Calculated properties

We ran r2SCAN+U on AgNiF6 [P21/c] (T = 300 K) and found that its frequency below which phonons contribute 50% of κ_L in 100 nm grains is 71 1/cm and its frequency below which phonons contribute 90% of κ_L in 100 nm grains is 164 1/cm. We ran r2SCAN on Cu2HgO4 [I41/a] (at 300 K) and found that its frequency below which phonons contribute 50% of κ_L in 100 nm grains is 61 1/cm and its frequency below which phonons contribute 90% of κ_L in 100 nm grains is 280 1/cm. When FeGeF6 [P-1] (T = 300 K) is calculated with r2SCAN+U, the frequency below which phonons contribute 50% of κ_L in 100 nm grains is 68 1/cm and the frequency below which phonons contribute 90% of κ_L in 100 nm grains is 310 1/cm. When YBi2O4I [P4/mmm] (T = 600 K) is calculated with r2SCAN, the frequency below which phonons contribute 50% of κ_L in 100 nm grains is 74 1/cm and the frequency below which phonons contribute 90% of κ_L in 100 nm grains is 315 1/cm.